| formula | space group | method | result | experimental value |
|---|---|---|---|---|
| Si$_{8}$C$_{5}$N$_{4}$ | No. 157 | GGA-PBE | ρ 3.13 g cm⁻³; E$_{compound}$ − E$_{competing}$ phases 57 meV per atom; cohesive energy 6.20 eV per atom | - |
| β-TiCu$_{3}$ | - | GGA-PBE | ρ 7.60 g cm⁻³; E$_{compound}$ − E$_{competing}$ phases 2 meV per atom; cohesive energy 4.07 eV per atom; DOS(E$_{F}$) 0.73 per eV per atom | - |
| NaAcO2 | R-3m | DD-r2SCANH with spin-orbit coupling | calculated band gap 5.15 eV | - |
| Ca$_{2}$NiCoN$_{2}$ | No. 136 | r2SCAN meta-GGA | magnetization M 0.17 Bohr magnetons per atom | - |
| TlOCl | No. 166 | optB86b-vdW | exfoliation energy 17.4 meV/Å²; depth of the freestanding layer's conduction band minimum below the vacuum level 6.96 eV | - |
| FeTiO$_{3}$ | No. 1 | r2SCAN+U | ρ 4.74 g cm⁻³; E$_{compound}$ − E$_{competing}$ phases 30 meV per atom | FeTiO3 (ilmenite, R-3): density = 4.67 g/cm³ (average for natural mineral samples) |
| KNbCl$_{6}$ | No. 82 | HSE06 hybrid DFT | calculated band gap 3.31 eV | - |
| VTeCl6 | P-31m | r2SCAN+U | ρ 2.77 g cm⁻³ | - |
| zeta-Mn2N | Pbcn | r2SCAN meta-GGA | current spin polarization P (maximized over direction) 0.0 %; max. AM spin splitting 0.00 eV; mean altermagnetic band splitting 0.000 eV; altermagnetic (AM) stabilisation energy ΔE = min(E$_{non}$-AM) − min(E$_{AM}$) -16.6 meV per magnetic atom | - |
| NiMnCr$_{2}$O$_{6}$ | No. 146 | r2SCAN+U | largest atomic magnetic moment 2.95 μB; magnetization 0.85 T; magnetic energy difference ΔE = E$_{other}$ − E$_{FM}$ (lowest-energy other order) -32 meV per magnetic atom | - |
| TlFeCl4 | I41/a | r2SCAN+U+rVV10 | magnetization M 0.00 Bohr magnetons per atom | - |
| LiTlO$_{2}$ | No. 141 | r2SCAN meta-GGA | ρ 8.46 g cm⁻³; cohesive energy 3.57 eV per atom | - |
| Rb$_{2}$LiEuCl$_{6}$ | No. 225 | r2SCAN meta-GGA | cell volume per atom 28.4 A^3/atom | - |
| NaIn$_{5}$Se$_{8}$ | No. 216 | r2SCAN+rVV10 | calculated band gap 0.13 eV | - |
| FeCoNi2 | I-4 | r2SCAN meta-GGA | cell volume per atom 10.9 A^3/atom | - |
| Li$_{5}$TcO$_{6}$ | No. 12 | DD-r2SCANH with spin-orbit coupling | calculated band gap 3.08 eV | - |